Computed values

1. bare monoclinic HfO2(001), O atom (bonded to C and Si, and to Hf of the surface) of intact adsorbed Si(OEt)4, coverage 0.95 per nm²: r2SCAN on r2SCAN+rVV10 geometries (remark: the surface is metastable, as it has a lower form; partly dissociated, with a bond stretched by over 18%; at best metastable, as a reacted form is lower) ground-state partial charge on O from Bader analysis -1.35 e, atoms-in-molecules (AIM) charge on O with the core vacancy present and its charge counted -0.80 e, increase in the adsorbate's Bader electron population with the core hole (an overestimate of the charge transfer) 0.20
2. amorphous ZrO$_2$ layer between (001)-oriented TiN electrodes with an additional 5.2 oxygen atoms per square nanometre, O atom (bonded to 1 Ti at 1.87 Å and 2 Zr at 2.12 to 2.22 Å; 2.8 Å from the defect's centre; 1.9 Å into the amorphous ZrO2 from the electrode's outer plane) at F on O's site (1.9 Å into the amorphous ZrO2 from the electrode's outer plane) in a stack: r2SCAN (remark: one small model of the interface) Bader partial charge q of oxygen (ground state) -1.25 e, increase in electron population on the core-hole atom from states within about 1 eV of the Fermi energy 0.00
3. bare anatase TiO2(101), O atom (bonded to C, and to Ti of the surface; one of 2 alike) of intact adsorbed Mo(CO)6, coverage 0.86 per nm²: r2SCAN on r2SCAN+rVV10 geometries ground-state partial charge on O from Bader analysis -1.18 e, atoms-in-molecules (AIM) charge on O with the core vacancy present and its charge counted -0.72 e, increase in the adsorbate's Bader electron population with the core hole (an overestimate of the charge transfer) 0.07
4. monoclinic ZrO2 (space group P21/c), La on Zr's site next to Si on Zr's site, charge -1: r2SCAN q$_{Bader}$(O) averaged over 2 atoms 3.6 Å from the defect center -1.34 e, Bader atomic charge at a single O site (distance to defect centre: 3.8 Å) -1.29 e, Bader atomic charge at a single Zr site (distance to defect centre: 3.8 Å) 2.63 e, Bader atomic charge at a single O site (distance to defect centre: 3.9 Å) -1.35 e, Bader atomic charge at a single O site (distance to defect centre: 4.1 Å) -1.31 e, Bader atomic charge at a single Zr site (distance to defect centre: 4.5 Å) 2.66 e
5. rhombohedral LAO, Sc$_\text{Al}$, q = 0: r2SCAN q$_{Bader}$(O) averaged over 6 atoms 2.0 Å from the defect center -1.47 e, q$_{Bader}$(La) averaged over 8 atoms 3.3 Å from the defect center 2.14 e, q$_{Bader}$(Al) averaged over 6 atoms 3.8 Å from the defect center 2.52 e, Bader atomic charge at a single O site (distance to defect centre: 4.4 Å) -1.55 e
6. zinc-blende gallium(III) phosphide (space group F$\bar{4}$3m), O$_\text{P}$–N$_\text{P}$ center, charge +1, atom: O with 3 Ga at 2.01 Å, part of the defect: r2SCAN ground-state q$_{Bader}$(O) -1.18 e
7. surface-hydroxylated bixbyite-structured In$_2$O$_3$(111) bearing 3.4 bridge-bonded OH per nm², O atom (in C2F3O2; bonded to C, and to In of the surface; one of 2 alike) of the adsorbed product of the step OH* + CF3COOH → O2CCF3* + H2O, 0.56 nm⁻² coverage: r2SCAN on r2SCAN+rVV10 geometries (remark: the product may have lower forms) ground-state partial charge on O from Bader analysis -1.22 e, atoms-in-molecules (AIM) charge on O with the core vacancy present and its charge counted -0.70 e, increase in the adsorbate's Bader electron population with the core hole (an overestimate of the charge transfer) 0.19, peak-to-peak variation of the initial-state oxygen 1s shift among like atoms 0.17 eV
8. HZO (space group Pc), N$_\text{O}$–La$_\text{Zr}$ center, polar orthorhombic phase, alternating Hf/Zr (001) layers, charge state +2, O site coordinated by 2 Hf (2.04–2.13 Å) and 1 Zr (2.17 Å): r2SCAN q$_{Bader}$(O) averaged over 2 atoms 3.8 Å from the defect center -1.33 e, Bader atomic charge at a single O site (distance to defect centre: 4.1 Å) -1.32 e, Bader atomic charge at a single O site (distance to defect centre: 4.4 Å) -1.32 e, Bader atomic charge at a single O site (distance to defect centre: 4.6 Å) -1.32 e, Bader atomic charge at a single Zr site (distance to defect centre: 4.6 Å) 2.68 e
9. Si0.5Ge0.5(100), with OH on each dimer's Si and H on its Ge, on alternate sides of the row, surface O atom (bonded to Si, and to Zr of the adsorbate; 0.1 Å above the adsorbate-free surface's top heavy atom) beside reacted ZrCp(NMe2)3 (turned into C11H24N3Zr (with H from the slab, on O)), coverage 0.82 per nm²: r2SCAN on r2SCAN+rVV10 geometries (remark: one random arrangement of the alloy; other products may be lower) ground-state partial charge on O from Bader analysis -1.50 e, atoms-in-molecules (AIM) charge on O with the core vacancy present and its charge counted -0.90 e
10. monoclinic gallium(III) oxide, Ge$_\text{Ga}$–Ca$_\text{Ga}$ center, charge state 0, at two Ga sites coordinated by 6 O at 1.94–2.07 Å and 4 O at 1.84–1.87 Å, respectively: r2SCAN Bader atomic charge at a single O site (distance to defect centre: 2.9 Å) -1.29 e, Bader atomic charge at a single O site (distance to defect centre: 3.0 Å) -1.30 e, q$_{Bader}$(O) averaged over 2 atoms 3.4 Å from the defect center -1.32 e, Bader atomic charge at a single O site (distance to defect centre: 3.8 Å) -1.33 e, Bader atomic charge at a single Ga site (distance to defect centre: 4.1 Å) 1.91 e, Bader atomic charge at a single Ga site (distance to defect centre: 4.2 Å) 2.00 e
11. surface-hydroxylated (0001) α-Al$_2$O$_3$ (areal density of bridging OH = 15.3 nm⁻²), surface O atom (bonded to 2 Al, and to Hf of the adsorbate; level with the adsorbate-free surface's top heavy atom; O-Al 1.83 to 1.91 Å, O-adsorbate Hf 1.92 Å) beside the adsorbed product of the step O-H* + O-HfCl3* → (O)2HfCl2* + HCl (earlier: HfCl4 binds at O-H and loses Cl as HCl), 0.73 nm⁻² coverage: r2SCAN on r2SCAN+rVV10 geometries (remark: the product may have lower forms) ground-state partial charge on O from Bader analysis -1.43 e, atoms-in-molecules (AIM) charge on O with the core vacancy present and its charge counted -0.84 e
12. clean (111) surface of platinum, O atom (in C12H9Co2O6; bonded to C; O-C 1.17 Å; one of 4 alike) of reacted dicobalt hexacarbonyl tert-butylacetylene (split into C12H9Co2O6 (on Pt) and H (on Pt)), 0.94 nm⁻² coverage: r2SCAN on r2SCAN+rVV10 geometries (remark: other products may be lower) ground-state partial charge on O from Bader analysis -1.12 e, atoms-in-molecules (AIM) charge on O with the core vacancy present and its charge counted -0.73 e, increase in the adsorbate's Bader electron population with the core hole (an overestimate of the charge transfer) 0.89, peak-to-peak variation of the initial-state oxygen 1s shift among like atoms 0.15 eV
13. zirconium orthosilicate (space group I4$_1$/amd), H$_\text{i}$–Al$_\text{Si}$ center, charge 0, atom: O with 1 H at 0.99 Å, 1 Al at 1.80 Å and 2 Zr at 2.23 to 2.42 Å, 1.0 Å from the defect: r2SCAN ground-state q$_{Bader}$(O) -1.44 e, change in O Bader charge relative to the perfect crystal 0.04 e
14. hexagonal La2O3 (space group P-3m1), Bi on La's site, charge +2, on the O site with 4 La at 2.37 to 2.45 Å: r2SCAN Bader atomic charge at a single O site (distance to defect centre: 1.6 Å) -1.35 e, q$_{Bader}$(O) averaged over 3 atoms 2.2 Å from the defect center -1.26 e, Bader atomic charge at a single La site (distance to defect centre: 2.6 Å) 2.10 e, q$_{Bader}$(La) averaged over 2 atoms 2.7 Å from the defect center 2.10 e, mean net Bader charge of 3 oxygen atoms located 3.8 Å from the center of the defect (algebraically lower of 2 site types there) -1.41 e, average Bader charge of 3 O atoms 3.8 Å from the defect center (higher-valued of 2 types at that distance) -1.29 e
15. amorphous InGaZnO4 with 6.9 OH per nm², surface O atom (bonded to H and Ga, and to Zn of the adsorbate; donating an H bond to O; level with the adsorbate-free surface's top heavy atom) beside intact adsorbed ZnEt2, coverage 0.43 per nm²: r2SCAN on r2SCAN+rVV10 geometries (remark: one small patch, and a learned potential made the glass; the surface is metastable, as it has a lower form) ground-state partial charge on O from Bader analysis -1.30 e, atoms-in-molecules (AIM) charge on O with the core vacancy present and its charge counted -0.86 e
16. hafnium orthosilicate (space group I4$_1$/amd), P$_\text{Si}$, q = -1: r2SCAN q$_{Bader}$(O) averaged over 3 atoms 1.5 Å from the defect center -1.45 e, Bader atomic charge at a single O site (distance to defect centre: 2.3 Å) -1.20 e, Bader atomic charge at a single Si site (distance to defect centre: 2.9 Å) 3.14 e, Bader atomic charge at a single Hf site (distance to defect centre: 2.9 Å) 2.71 e, Bader atomic charge at a single O site (distance to defect centre: 3.0 Å) -1.44 e, Bader atomic charge at a single Hf site (distance to defect centre: 3.2 Å) 2.72 e